{"compound": "elemental silicon", "space_group": "No. 227", "system": "(111) cleavage through a layer of substitutional Ge on Si sites, 7.8 Ge per nm² or 1 per primitive cell of the plane, neutral cell, cut between atomic planes 2.36 Å apart", "method": "DFT-r2SCAN", "rigid decohesion energy at an opening of 2.2 Å [J m-2]": 2.859, "energy per unit area to pull the two halves far apart without relaxation [J m-2]": 2.992}
{"compound": "elemental ruthenium", "space_group": "No. 194", "system": "(0001) cleavage through a layer of substitutional Zr on Ru sites, 3.95 Zr per nm² or 1 per 4 primitive cells of the plane, neutral cell, cut between atomic planes 2.13 Å apart", "method": "DFT-r2SCAN", "rigid decohesion energy at an opening of 2.2 Å [J m-2]": 4.963, "energy per unit area to pull the two halves far apart without relaxation [J m-2]": 5.475}
{"compound": "aluminum monophosphide", "space_group": "No. 216", "system": "mode I cleavage on (111), cut between atomic planes 2.37 Å apart, with Al outermost on one side and P on the other", "method": "DFT-r2SCAN", "rigid decohesion energy at an opening of 0.15 Å [J m-2]": 0.097, "rigid decohesion energy at an opening of 0.3 Å [J m-2]": 0.326, "rigid decohesion energy at an opening of 0.45 Å [J m-2]": 0.621, "rigid decohesion energy at an opening of 0.6 Å [J m-2]": 0.944, "rigid decohesion energy at an opening of 0.64 Å [J m-2]": 1.032, "rigid decohesion energy at an opening of 0.8 Å [J m-2]": 1.380}
{"compound": "aluminium arsenide", "space_group": "No. 216", "system": "mode I cleavage on (111), cut between atomic planes 2.46 Å apart, with Al outermost on one side and As on the other", "method": "DFT-r2SCAN", "remark": "may depend on the slab's thickness", "energy per unit area to pull the two halves far apart without relaxation [J m-2]": 3.142}
{"compound": "scandium(III) nitride", "space_group": "No. 225", "system": "mode I cleavage on (110), cut between atomic planes 1.59 Å apart, with Sc and N outermost on both sides", "method": "DFT-r2SCAN", "rigid decohesion energy at an opening of 1.4 Å [J m-2]": 4.570, "rigid decohesion energy at an opening of 1.9 Å [J m-2]": 5.535, "rigid decohesion energy at an opening of 2.6 Å [J m-2]": 6.213, "rigid decohesion energy at an opening of 3.6 Å [J m-2]": 6.553, "energy per unit area to pull the two halves far apart without relaxation [J m-2]": 6.676}
{"compound": "zirconium(IV) oxide", "space_group": "No. 137", "system": "mode I cleavage on (101), tetragonal structure, cut between atomic planes 1.17 Å apart, with O outermost on both sides", "method": "DFT-r2SCAN", "rigid decohesion energy at an opening of 0.15 Å [J m-2]": 0.153, "rigid decohesion energy at an opening of 0.3 Å [J m-2]": 0.477, "rigid decohesion energy at an opening of 0.39 Å [J m-2]": 0.697, "rigid decohesion energy at an opening of 0.45 Å [J m-2]": 0.844, "rigid decohesion energy at an opening of 0.6 Å [J m-2]": 1.194, "rigid decohesion energy at an opening of 0.8 Å [J m-2]": 1.592}
{"compound": "Ti5Si3", "space_group": "P63/mcm", "system": "cleavage on the (0001) plane, Mn5Si3-type structure, cut between atomic planes 1.28 Å apart, with Ti outermost on one side and Ti and Si on the other", "method": "DFT-r2SCAN", "remark": "r2SCAN probably overstates the clean faces' magnetism", "rigid decohesion energy at an opening of 0.15 Å [J m-2]": 0.105, "rigid decohesion energy at an opening of 0.3 Å [J m-2]": 0.369, "rigid decohesion energy at an opening of 0.45 Å [J m-2]": 0.711, "rigid decohesion energy at an opening of 0.6 Å [J m-2]": 1.104, "rigid decohesion energy at an opening of 0.65 Å [J m-2]": 1.239, "rigid decohesion energy at an opening of 0.8 Å [J m-2]": 1.638}
{"compound": "MoSi2", "space_group": "I4/mmm", "system": "cleavage through a sheet of C on Si sites in the (001) plane, C11b structure, 2.44 C per nm² or 1 per 4 primitive cells of the plane, neutral cell, cut between atomic planes 1.33 Å apart, with Si outermost on both sides", "method": "DFT-r2SCAN", "rigid decohesion energy at an opening of 2.2 Å [J m-2]": 3.991, "energy per unit area to pull the two halves far apart without relaxation [J m-2]": 4.281}
{"compound": "molybdenum", "space_group": "No. 229", "system": "(100) cleavage through a layer of substitutional Nb on Mo sites, 2.52 Nb per nm² or 1 per 4 primitive cells of the plane, neutral cell, cut between atomic planes 1.58 Å apart", "method": "DFT-r2SCAN", "remark": "may be of another magnetic state; r2SCAN probably overstates the clean faces' magnetism", "rigid decohesion energy at an opening of 0.25 Å [J m-2]": 0.426, "rigid decohesion energy at an opening of 0.45 Å [J m-2]": 1.157, "rigid decohesion energy at an opening of 0.65 Å [J m-2]": 1.992, "rigid decohesion energy at an opening of 0.9 Å [J m-2]": 3.024, "rigid decohesion energy at an opening of 1.4 Å [J m-2]": 4.718, "rigid decohesion energy at an opening of 2.2 Å [J m-2]": 6.289}
{"compound": "gallium monoarsenide", "space_group": "No. 216", "system": "mode I cleavage on (111), cut between atomic planes 2.46 Å apart, with Ga outermost on one side and As on the other", "method": "DFT-r2SCAN", "remark": "may depend on the slab's thickness", "energy per unit area to pull the two halves far apart without relaxation [J m-2]": 2.703}
{"compound": "iridium", "space_group": "No. 225", "system": "(100) cleavage through a layer of interstitial H, 27.08 H per nm² or 2 per primitive cell of the plane, neutral cell, cut between atomic planes 1.92 Å apart", "method": "DFT-r2SCAN", "remark": "the guests by themselves already part the crystal", "rigid decohesion energy at an opening of 2.2 Å [J m-2]": 0.102, "energy per unit area to pull the two halves far apart without relaxation [J m-2]": 0.108}
{"compound": "copper", "space_group": "No. 225", "system": "(100) cleavage through a layer of substitutional Se on Cu sites, 3.92 Se per nm² or 1 per 4 primitive cells of the plane, neutral cell, cut between atomic planes 1.79 Å apart", "method": "DFT-r2SCAN", "rigid decohesion energy at an opening of 0.25 Å [J m-2]": 0.194, "rigid decohesion energy at an opening of 0.45 Å [J m-2]": 0.493, "rigid decohesion energy at an opening of 0.55 Å [J m-2]": 0.657, "rigid decohesion energy at an opening of 0.65 Å [J m-2]": 0.821, "rigid decohesion energy at an opening of 0.9 Å [J m-2]": 1.205, "rigid decohesion energy at an opening of 1.4 Å [J m-2]": 1.782}
{"compound": "titanium(III) nitride", "space_group": "No. 225", "system": "(100) cleavage through a layer of substitutional P on N sites, 2.79 P per nm² or 1 per 4 primitive cells of the plane, neutral cell, cut between atomic planes 2.12 Å apart, with Ti and N outermost on both sides", "method": "DFT-r2SCAN", "rigid decohesion energy at an opening of 0.25 Å [J m-2]": 0.408, "rigid decohesion energy at an opening of 0.38 Å [J m-2]": 0.755, "rigid decohesion energy at an opening of 0.45 Å [J m-2]": 0.943, "rigid decohesion energy at an opening of 0.65 Å [J m-2]": 1.443, "rigid decohesion energy at an opening of 0.9 Å [J m-2]": 1.916, "rigid decohesion energy at an opening of 1.4 Å [J m-2]": 2.453}
{"compound": "vanadium trialuminide", "space_group": "No. 139", "system": "mode I cleavage on (100), D022 structure, cut between atomic planes 1.87 Å apart, with V and Al outermost on both sides", "method": "DFT-r2SCAN", "remark": "r2SCAN probably overstates the clean faces' magnetism", "rigid decohesion energy at an opening of 1.05 Å [J m-2]": 2.308, "rigid decohesion energy at an opening of 1.4 Å [J m-2]": 2.995, "rigid decohesion energy at an opening of 1.9 Å [J m-2]": 3.580, "rigid decohesion energy at an opening of 2.6 Å [J m-2]": 3.896, "rigid decohesion energy at an opening of 3.6 Å [J m-2]": 4.052, "energy per unit area to pull the two halves far apart without relaxation [J m-2]": 4.116}
{"compound": "CuZn", "space_group": "No. 221", "system": "mode I cleavage on (100), cut between atomic planes 1.46 Å apart, with Zn outermost on one side and Cu on the other", "method": "DFT-r2SCAN", "rigid decohesion energy at an opening of 1.05 Å [J m-2]": 1.603, "rigid decohesion energy at an opening of 1.4 Å [J m-2]": 2.121, "rigid decohesion energy at an opening of 1.9 Å [J m-2]": 2.636, "rigid decohesion energy at an opening of 2.6 Å [J m-2]": 3.023, "rigid decohesion energy at an opening of 3.6 Å [J m-2]": 3.221, "energy per unit area to pull the two halves far apart without relaxation [J m-2]": 3.285}
{"compound": "Rh", "space_group": "Fm-3m", "system": "cleavage through a sheet of P on Rh sites in the (111) plane, 4.0 P per nm² or 1 per 4 primitive cells of the plane, neutral cell, cut between atomic planes 2.19 Å apart", "method": "DFT-r2SCAN", "energy per unit area to pull the two halves far apart without relaxation [J m-2]": 3.912}
{"compound": "WC", "space_group": "P-6m2", "system": "cleavage on the (01-12) plane, WC-type structure, cut between atomic planes 0.41 Å apart, with C outermost on one side and W on the other", "method": "DFT-r2SCAN", "remark": "r2SCAN probably overstates the clean faces' magnetism", "rigid decohesion energy at an opening of 0.15 Å [J m-2]": 0.386, "rigid decohesion energy at an opening of 0.3 Å [J m-2]": 1.306, "rigid decohesion energy at an opening of 0.45 Å [J m-2]": 2.481, "rigid decohesion energy at an opening of 0.53 Å [J m-2]": 3.145, "rigid decohesion energy at an opening of 0.6 Å [J m-2]": 3.726, "rigid decohesion energy at an opening of 0.8 Å [J m-2]": 5.306}
{"compound": "Ga2O3", "space_group": "C2/m", "system": "cleavage through a sheet of interstitial H in the (100) plane, β-gallia-type structure, axes b < c < a, β = 104°, 5.64 H per nm² or 1 per primitive cell of the plane, neutral cell, cut between atomic planes 1.83 Å apart, with O outermost on both sides", "method": "DFT-r2SCAN", "rigid decohesion energy at an opening of 0.25 Å [J m-2]": 0.139, "rigid decohesion energy at an opening of 0.34 Å [J m-2]": 0.220, "rigid decohesion energy at an opening of 0.45 Å [J m-2]": 0.318, "rigid decohesion energy at an opening of 0.65 Å [J m-2]": 0.480, "rigid decohesion energy at an opening of 0.9 Å [J m-2]": 0.645, "rigid decohesion energy at an opening of 1.4 Å [J m-2]": 0.865}